| crystal | space group | case | theory | remark | result |
|---|---|---|---|---|---|
| the reaction MoO2Cl2* → MoO2Cl* + Cl* on Mo(321) precovered with 5.4 Si per nm² | - | 1.11 nm² cell | optB88-vdW//rev-vdW-DF2 | the same calculation in rev-vdW-DF2 missed its lab check on clean surfaces' barriers; it may split as it lands; the barrier may be too high, as the path starts above the reactants' lowest state | barrier height from the adsorbed reactant to the transition state 0.59 eV |
| OOH adsorbed on Ir(111) precovered with 2.5 Me-amd per nm² | - | 1.61 nm² cell, Me-amd: N,N'-dimethylacetamidinate | RPBE//rev-vdW-DF2 | the same calculation in rev-vdW-DF2 missed its lab check on clean surfaces; an adsorbed state may be short-lived | E_f (vs. H₂O(g), H₂(g)) 3.60 eV |
| restructured form of amorphous SiO₂ with OH | - | recoil ejection of Si from the surface, kick along the outward normal to the Si atom and not to its ligands, which has 4 Si-O bonds to the surface or its ligands and lies 2.57 Å below the highest atom, 1.45 nm² cell at 0 K | RPBE on r2SCAN geometries | not checked against measurements; a learned potential made the glass | unrelaxed removal energy of neutral Si (all atoms fixed) 19.51 eV |
| 4H-silicon carbide | - | silicon-site vanadium neighboring a missing carbon atom, 4H polytype, charge 0, spin 1/2, on the hexagonal site of C and the hexagonal site of Si, about Cs symmetry, nucleus: C with 3 Si at 1.86 to 1.89 Å and 1 V at 2.05 Å, 2.05 Å from the atom with the most spin | r2SCAN on HSE06 geometries | in a test radical the isotropic part was over 25% off the all-electron value | isotropic ¹³C hyperfine coupling constant -15.4 MHz; dipolar ¹³C hyperfine coupling constant T (A∥ = a_iso + 2T) -0.45 MHz |
| In/Lu co-doped rocksalt AlN with 4.17% In and 4.17% Lu on the cation sites | - | no applied stress, one SQS realization with cell contents Al₄₄In₂Lu₂N₄₈ | r2SCAN meta-GGA | the same calculation in r2SCAN+rVV10 missed its lab check | energy relative to the wurtzite-type (B4) structure 394.7 meV per formula unit |
| Al3Sc | Pm-3m | L12 structure, in shear on (111) along [-1-12], other stresses relaxed | r2SCAN meta-GGA | past the first instability in r2SCAN | strain perpendicular to the slip plane at a shear strain of 21% 5.2 %; strain perpendicular to the slip plane at a shear strain of 24.5% 6.4 %; strain perpendicular to the slip plane at a shear strain of 28% 7.7 %; strain perpendicular to the slip plane at a shear strain of 31.5% 9.0 %; strain perpendicular to the slip plane at a shear strain of 35% 10.5 % |
| Ba-site co-substituted BaZrO₃ perovskite (1 Bi + 1 Na, 8-f.u. cell) | - | lowest-energy configuration found, zero stress, space group Pm, pseudocubic axes with a ≤ b ≤ c | DFT (PBEsol) | the same calculation in PBEsol on the r2SCAN+rVV10 structure missed its lab check | optical dielectric constant ε_opt (E ∥ a) 5.01; bb component of the electronic dielectric tensor 4.94; high-frequency dielectric constant along c 4.92 |
| In-Ga-Zn oxide (amorphous, 10:1:1 metal atomic ratio) | - | O atom (bonded to 3 In; 2.75 Å from the defect) at interstitial H (charge -1; as a hydroxyl; nearest metals In at 2.7 Å, In at 2.8 Å, Zn at 2.9 Å, In at 3.2 Å and In at 3.3 Å) | LAK on r2SCAN geometries | such values missed their lab check; a learned potential made the glass; it may ionize in a larger cell; metals trap two of the electrons, and in HSE06 such forms are almost never as stable as charge +1 | ¹⁷O QCC (C_Q) 3.84 MHz |
| Ga at the coincidence interface of Cu(111) with Ti-terminated TiN(111) | - | most stable site, one solute atom per 0.66 nm², matched at 4:3 surface cells, rotated by 30°, TiN strained by -2.4% and -2.4% | r2SCAN meta-GGA | an idealized interface, with no sites tried inside the TiN | nearest Cu neighbor distance of the Ga solute 2.41 Å; nearest Ti neighbor distance of the Ga solute 2.77 Å; net Bader charge of the Ga solute -0.23 e; Voronoi polyhedral volume of the Ga solute atom 12.5 Å³ |
| clean Y₂O₃(111) (bixbyite, space group Ia-3) | - | F atom (in F5Mo; bonded to Mo; F-Mo 1.84 Å; one of 3 alike) of reacted MoF6 (split into F5Mo (on O and Y) and F (on Y)), areal coverage of 0.52 per square nanometer | r2SCAN+rVV10 | other products may be lower | height above the topmost non-hydrogen atom of the adsorbate-free surface 2.5 Å |
| In-Ga-Zn oxide (amorphous, 1:3:2 metal atomic ratio) | - | O atom (bonded to 2 Ga and 1 Zn; 3.46 Å from the defect) at interstitial H (charge +1; as a hydroxyl; nearest metals Ga at 2.5 Å, Ga at 2.5 Å, Ga at 3.3 Å, Zn at 3.4 Å and Ga at 3.5 Å) | LAK on r2SCAN geometries | such values missed their lab check; a learned potential made the glass | ¹⁷O QCC (C_Q) 5.32 MHz |
| the aqueous reaction S(O)2(OH)(OOH) + SiF(OH)2(CH2SiH3) → H2SO4 + SiF(OH)2(OCH2SiH3) | - | undissociated molecules at 1 mol/L in pure water, no explicit solvent | DLPNO-CCSD(T)/CBS//B3LYP-D4 plus ωB97M-V/SMD solvation | checked against only a few measurements | Gibbs free energy change for the reaction at 25 °C -328.3 kJ mol⁻¹ |
| SiO₂/4H-SiC(112̄0) | - | Si vacancy (charge -3; spin moment 1 μB; 6.8 Å into the 4H-SiC from the interface; nearest its centre are C at 2.0 Å, C at 2.1 Å and C at 2.1 Å) in a stack | PBEsol on HSE06 geometries | atoms' shifts narrowly missed their lab check; one small model of the interface | initial-state C 1s BE with the defect minus that without it, for one atom 2.0 Å from the defect center -2.41 eV; defect-induced C 1s core-level binding energy shift (initial-state approximation, single atom at 2.1 Å from the defect centre, 3rd highest in value of 3 groups there) -2.61 eV; defect-induced C 1s XPS binding energy shift in the initial-state approximation for an atom located 2.1 Å from the center of the defect, ranked 2nd of the 3 types there in descending order of value -2.54 eV; initial-state C 1s BE shift due to the defect for the atom with the highest of 3 distinct values 2.1 Å from its center -1.14 eV; mean defect-induced initial-state ΔE_B(Si 2p) over 2 atoms 3.0 Å from the defect's centre (3rd highest of 3 groups there) -1.53 eV; defect-induced initial-state Si 2p core-level shift averaged over 5 atoms at 3.0 Å from the defect centre, 2nd highest of the 3 groups at that distance -1.43 eV |
| amorphous Al₂O₃ with 7.2 OH groups/nm² | - | S atom (bonded to H and C, and to Al of the surface) of intact adsorbed HexSH, areal coverage of 0.45 per square nanometer | r2SCAN ΔSCF on r2SCAN+rVV10 geometries | its lab check passed, but had no case like this; one small patch, and a learned potential made the glass; the surface is metastable, as it has a lower form | binding energy E_b of the sulfur 2p3/2 level with respect to the vacuum level of the surface without adsorbates (calibrated to one measured line) 169.24 eV |
| baddeleyite-type hafnium dioxide | - | carbon-lanthanum pair (C_O–La_Hf), at the O site with 4 Hf neighbors (average distance 2.20 Å), spin moment 0 μB in the -1 charge state and 1 μB in the -2 charge state, with the -1 charge state in a metastable structure | DD-r2SCAN | a lower electronic state was found; such barriers missed their lab check, and real ones can be far lower | classical electron capture barrier at charge -1 from the configuration coordinate diagram 2.14 eV; ΔE_b for e⁻ capture (Marcus), initial charge state -1 2.09 eV |
| gaseous CBrI | - | name: bromoiodomethylene | binary-encounter-Bethe (BEB) theory on G0W0 levels//ωB97X-D3(BJ) | not checked against measurements | total electron impact ionisation cross-section at 70 eV 11.6 Å²; total electron impact ionisation cross-section at 100 eV 10.7 Å²; total electron impact ionisation cross-section at 200 eV 7.96 Å²; total electron impact ionisation cross-section at 500 eV 4.42 Å²; total electron impact ionisation cross-section at 1000 eV 2.62 Å² |